Calculated properties

- interstitial C at the coincidence interface of NiAl(110) with O-terminated α-quartz SiO2(0001), one solute atom per 1.74 nm², matched at 15:8 surface cells, rotated by 30°, SiO2 strained by 2.9% and 0.8%: RPBE (remark: the same calculation in r2SCAN missed its lab check; an idealized interface, with no sites tried inside the SiO2; the partner has distorted; the fracture surfaces are metastable; the conductor would break within itself first; the bare oxygen-rich face may have a lower form) Rice-Wang change in cleavage work per impurity atom (negative when embrittling), impurity left on the NiAl side of the cleaved interface -0.38 eV
- Mn at the coincidence interface of Mo(110) with Ru(0001), one solute atom per 1.05 nm², matched at 15:16 surface cells, rotated by 24.7°, Ru strained by 3% and 0.9%: PBEsol (remark: the same calculation in r2SCAN missed its lab check; an idealized interface, with no sites tried inside the Ru) Rice-Wang change in work of separation per solute atom, solute on the Ru fracture surface (negative if embrittling) 0.38 eV
- La at the Σ5 (310)[001] symmetric tilt grain boundary in bcc Mo, one solute atom per 0.78 nm²: PBEsol (remark: only its sign in r2SCAN was checked against measurements) Rice-Wang strengthening energy per solute atom (positive = strengthening, negative = embrittling), solute in its most stable site on either fracture surface -3.38 eV